DFT results

| Crystal | Symmetry | Case | Theory | Remark | Thermopower S with 1e+18 carriers/cm³ at 300 K [μV K⁻¹] | Thermopower S with 1e+19 carriers/cm³ at 300 K [μV K⁻¹] | Thermopower S with 1e+20 carriers/cm³ at 300 K [μV K⁻¹] | Thermopower S with 1e+21 carriers/cm³ at 300 K [μV K⁻¹] |
|---|---|---|---|---|---|---|---|---|
| tetragonal Sr2ZnMoO6 | I4/m, tetragonal | free carriers (electrons) | HSE06 + spin-orbit coupling | - | -653 | -455 | -263 | -108 |
| monoclinic SrBiGaO5 | C2/c, monoclinic | hole carriers | HSE06 + spin-orbit coupling | - | 682 | 484 | 286 | 98 |
| trigonal Cu2ScInO4 | P-3m1, trigonal | hole carriers | r2SCAN + spin-orbit coupling | The undoped crystal's own electrons and holes change the coefficient by 10 μV/K or more up to 10¹⁹ per cm³ at 900 K, and the second set's often at heavier doping and lower temperature too. Those values hang on the gap, and on giving electrons and holes the same relaxation time. r2SCAN usually makes a gap too narrow. HSE06 gives these bands a gap of 2.10 eV | 808 | 609 | 411 | 213 |
| monoclinic Hf3Pd4As4 | Pm, monoclinic | free carriers (electrons) | r2SCAN + spin-orbit coupling | The undoped crystal's own electrons and holes change the coefficient by 10 μV/K or more up to 10²⁰ per cm³ at 300 K, up to 10²¹ at 600 K and up to 10²¹ at 900 K, and the second set's often at heavier doping and lower temperature too. Those values, of which some even have their sign reversed, hang on the overlap, and on giving electrons and holes the same relaxation time. r2SCAN can close a real gap. HSE06 gives these bands no gap | -15 | -15 | -19 | -23 |